DFT results

LAK ΔSCF on r2SCAN geometries gives a Zn atom (with a share of the trapped electrons; neighbours O at 1.92, 2.00 and 2.18 Å; nearest metal Ga at 2.34 Å; 4.05 Å from the defect) at interstitial H (charge -1; as a hydroxyl; nearest metals Ga at 2.4 Å, In at 2.7 Å, In at 2.7 Å, In at 2.8 Å and In at 2.8 Å) in a-InGaZnO (In:Ga:Zn = 2:1:1) (remark: not checked against measurements; a learned potential made the glass; metals trap two of the electrons, and in HSE06 such forms are almost never as stable as charge +1; without the cell's charged background, about 0.2 eV higher per unit of positive charge) an EB(Zn 2p) − ⟨EB(Zn 2p, defect-free film)⟩ of -0.10 eV.
HSE06-D3(BJ)//r2SCAN+rVV10 gives the reaction O-MoOCl3* + NH3 → O-MoOCl2(NH2)* + HCl (co-reactant's ligand exchange; following O-H* + MoOCl4 → O-MoOCl3* + HCl; the grafted Mo is bonded to one O of the surface) on hydroxylated α-cristobalite SiO2(101) with 4.9 single silanols per nm² (cell cross-section 1.63 nm² parallel to the surface) (remark: r2SCAN+rVV10 missed its lab check on barriers; no saddle was found) a forward reaction barrier from the adsorbed state of 1.72 eV.
PBEsol gives Mg-doped tetragonal (P42/nmc) HfO2 with Mg on 3.12% of cation sites and compensating vacancies on 1.56% of O sites (0 GPa, Hf31MgO63 quasirandom supercell, single configuration) (remark: not checked against measurements; the tetragonal cell is distorted, and is tetragonal only on average; the cell is held, and may deform if free) a one third of the trace of the optical dielectric tensor of 5.09.
DLPNO-CCSD(T)/CBS//B3LYP-D4 plus ωB97M-V/SMD solvation predicts that the breaking of the Si-O bond in a cluster model of SiO2, Si(OSiH3)(OH)2-OH, on reaction with F⁻ in the aqueous phase (3 additional explicit water molecules, 1 M etchant, associative mechanism) (remark: this method missed its lab check) has a reactant-complex free energy at 25 °C, referenced to the free reactants of 13.7 kJ mol⁻¹, a ΔG of TS1 for Si-F bond formation at 25 °C with respect to the separate reactants of 52.9 kJ mol⁻¹, a ΔG(separated reactants → intermediate adduct) at 25 °C of 24.7 kJ mol⁻¹, a Gibbs free energy ΔG at 25 °C of the second transition state, involving cleavage of the Si–O bond and 2 hydrogen transfers, referenced to infinitely separated reactants of 83.9 kJ mol⁻¹ and a Gibbs energy ΔG of the post-reactive complex relative to the reactants at infinite separation (25 °C) of 25.4 kJ mol⁻¹.
RPBE//r2SCAN+rVV10 gives a neutral P atom on Ge's site in H-covered Ge(001)-2×1 (1.28 nm² cell) (remark: r2SCAN+rVV10 missed its lab check) a ΔE(9→top), negative when favorable of -0.21 eV, a ΔE_seg (L9 → L2), <0 favourable of -0.23 eV, a segregation energy from layer 9 to layer 3 (between dimer rows), negative if favorable of 0.10 eV, an energy of the atom in the third layer under a dimer row relative to the ninth layer of -0.26 eV, a segregation energy from the ninth to the fourth atomic layer (between the dimer rows), negative if favourable of 0.02 eV and an E_seg, 9th → 4th layer, under a dimer row (negative if favorable) of -0.16 eV.
r2SCAN-D4//ωB97X-D3(BJ) predicts that the gas-phase dissociative ionization e⁻ + VCp2 → VCp + Cp⁺ + 2 e⁻ (remark: not checked against measurements) has an Eth (thermochemical, 0 K) of 13.17 eV.
ωB97M-V//ωB97X-D3(BJ) predicts that the gas-phase conversion of BBr3 to BBr2Cl via protonolysis by HCl with release of HBr has an Eckart transmission coefficient for the highest-energy transition state at 100 °C of 1.8, an Eckart transmission coefficient for the highest-energy transition state at 200 °C of 1.4, an Eckart transmission coefficient for the highest-energy transition state at 300 °C of 1.3 and an Eckart transmission coefficient for the highest-energy transition state at 400 °C of 1.2.
ωB97M-V without VV10//ωB97X-D3(BJ) predicts that gaseous AlCl(PH3) (name: chloro(phosphine)aluminium) (remark: not checked against measurements) has a mean electronic polarisability at zero frequency of 12.9 Å3.
detailed balance with unit sticking on rev-vdW-DF2 gives Co/Si-terminated CoSi(100) with adsorbed SiCl3CH2CHCH2 (remark: this method missed its lab check on binding energies; an adsorbed state has a lower form, perhaps behind a barrier) a log10 k_des (s⁻¹) at 200 °C of 2.5, a log10 k_des (s⁻¹) at 300 °C of 5.3 and a log10 k_des (s⁻¹) at 400 °C of 7.3.
B2GP-PLYP-D3(BJ)//ωB97X-D3(BJ) predicts that the gas-phase dissociative electron attachment e⁻ + SiMe3(OPh) → SiMe2(OPh) + CH3⁻ (remark: not checked against measurements) has an Eth (thermochemical, 0 K) of 3.95 eV.
RPBE predicts that the vacancy-mediated jump of one Hf solute atom into an adjacent vacant W site in tungsten (W) in No. 229 (migration path of 2.74 Å, initial-to-final site vector (0.5, 0.5, 0.5) in crystal coordinates) (remark: not checked against measurements) has a forward hop barrier of 1.13 eV.
r²SCAN predicts that the Σ19 (32-50)[0001] symmetric tilt grain boundary in hcp Zr (remark: not checked against measurements) has a W_sep (perfect crystal, cleaved on the boundary planes) of 3.58 J m-2.
r²SCAN predicts that hafnium on the carbon site in 4H-silicon carbide (substitutional site 2b, coordination number 4 with Si ligands, mean bond length at the site 1.88 Å) (remark: the spin is unsure) has an on-site magnetic moment of Hf in the +1 charge state, integrated over the PAW sphere of 0.34 Bohr magnetons and an on-site magnetic moment of Hf in the -1 charge state, integrated over the PAW sphere of 0.32 Bohr magnetons.
PBE0-D3(BJ) predicts that the gas-phase reaction Zr(MeCp)(OiPr)3 → Zr(MeCp)(OH)(OiPr)2 + propene (remark: not checked against measurements) has an enthalpy change of the reaction at 298 K of 81.8 kJ mol⁻¹ and a reaction entropy ΔSr (298 K, 1 bar) of 186 J/(mol K).
r2SCAN+rVV10 gives the reaction N-H* + Ru(EtCp)2 → N-Ru(EtCp)* + EtCpH (Ru(EtCp)2 = bis(ethylcyclopentadienyl)ruthenium) at a full inhibitor layer of dichlorodimethylsilane (bound by SiMe2Cl2 + H* → SiC2H6Cl* + HCl; 2.6 per nm²), less one molecule per cell, on NH2/NH-terminated amorphous Si3N4 (4.3 NH2/nm², 4.3 NH/nm²) (cell footprint 1.16 nm²) (remark: not checked against measurements; its edge-sharing tetrahedra may be unusually reactive; one patch of a glass that a learned potential made; the slab has a lower form) a transition-state energy relative to the separated reactants of 1.90 eV, a transition-state energy relative to the adsorbed state of 2.82 eV, a transition-state destabilization by the inhibitor (positive if raised), inhibited minus uninhibited surface at their respective best sites of 0.28 eV, a reaction energy with the products still adsorbed, referenced to the separated reactants of 0.88 eV and a reaction energy from the separated reactants to the separated products of 1.99 eV.
r²SCAN predicts that an O atom (neighbours Ga at 1.84 Å (which has 4 O), Ga at 1.90 Å (5 O), Ga at 1.94 Å (3 O); 2.7 Å from the defect) at an O vacancy (charge +1; the missing O was bonded to 3 Ga; nearest metals Ga at 1.9 Å, Ga at 2.2 Å, Ga at 2.6 Å, Ga at 2.7 Å and Ga at 2.9 Å) in Ga2O3 in the amorphous phase (remark: a learned potential made the glass; this form is never the stable one in HSE06) has a s-channel spin population in the atom's projector augmented-wave sphere of 0.014 electrons and a p component of the local spin magnetization in the PAW sphere of 0.048 electrons.
PBEsol gives an ordered alloy formed by replacing 1 out of every 8 Ga atoms with Be in gallium(III) arsenide (GaAs) in No. 216 (F-43m Ga7BeAs8 cell, zero net charge, [111] tensile loading, transverse and shear stresses relaxed) a true stress σ at a tensile strain of 15% of 12.8 GPa, a true stress σ at a tensile strain of 16.2% of 12.7 GPa and a true stress σ at a tensile strain of 17.5% of 12.2 GPa.
ωB97M-V//ωB97X-D3(BJ) gives gaseous CoCl2(PH3) (name: dichloro(phosphine)cobalt) a Co 3d contribution to the orbital occupied by the extra electron at the optimized anion geometry of 86 %, a Cl 3p contribution to the orbital occupied by the extra electron at the optimized anion geometry of 5 %, a Co 4s contribution to the orbital occupied by the extra electron at the optimized anion geometry of 4 % and an rms radius of the anion orbital holding the extra electron after geometry relaxation of 1.1 Å.
r2SCAN+rVV10 predicts that the reaction Al(CH3)3(g) → Al(CH3)2* + CH3* (dissociative adsorption; Al(CH3)2 goes to the As atom and CH3 to the In atom) at two bonded surface atoms (bare In and bare As) on bare InAs(110) (cell cross-section 1.57 nm² parallel to the surface) (remark: not checked against measurements) has an E_ads of the unreacted molecule (negative = bound) of -1.25 eV and an energy change on going from the separated reactants to the product of -1.05 eV.
r2SCAN+rVV10//rev-vdW-DF2 gives the reaction of adsorbed Si2H6 with adsorbed Br to form adsorbed SiH3SiH2 and adsorbed HBr on the Si-terminated (110) facet of Mo3Si (remark: the same calculation in rev-vdW-DF2 missed its lab check; an adsorbate has partly split) a barrier height from the separately adsorbed reactants of 1.00 eV.
r²SCAN predicts that one impact of a neutral 35 eV Ar atom on fluorinated (-111)-oriented surface of monoclinic-phase HfO2 with fluorine at 18.3 atoms per square nanometre (incident along the normal, aimed at a point 0.1 Å from the middle of the widest gap between the top atoms, on a line that passes 1.73 Å from F 1.0 Å above the top and 1.85 Å from F 0.3 Å above the top, slab at 0 K) (remark: not checked against measurements; one trajectory, not a mean; too near zero to tell its sign) has a net energy change of the relaxed slab plus any departed species at rest, relative to the pristine slab and the free projectile of 0.04 eV.
PBE0-D3(BJ)//ωB97X-D3(BJ) gives the gas-phase dissociative electron attachment e⁻ + TiF2(NMe2)2 → TiF2(NMe2)⁻ + NMe2 (remark: not checked against measurements; a ground state's spin is unsure) an Eth (thermochemical, 0 K) of 2.53 eV.
r2SCAN with HSE06 band edges gives interstitial Ti in alpha-Al2O3 in R-3c (remark: a lower state may be missing; the guest may have taken a host atom's site; an unsure finite-size correction) a ZPL energy for electron capture by the +4 charge state of 4.95 eV, a Franck–Condon shift for electron capture at charge +4 of 1.26 eV, a ⟨ħω⟩ (e⁻ capture, initial q = +4) of 91 meV, a lower bound on the electron–phonon coupling strength (Huang–Rhys S) for electron capture at defect charge +4 of 13.8, a classical barrier for nonradiative electron capture in the +4 charge state of 2.72 eV and an emission FWHM at 300 K for electron capture in charge state +4 of 0.82 eV.
RPBE//r2SCAN+rVV10 predicts that the reaction SiCl2(g) + H* → SiHCl2* (insertion in a surface bond) at a surface Si atom on H-terminated Si(001)-(2×1) with one subsurface P atom directly below the reaction site (cell cross-section 2.36 nm² parallel to the surface) (remark: not checked against measurements) has an E_ads of the unreacted molecule (negative = bound) of 0.33 eV.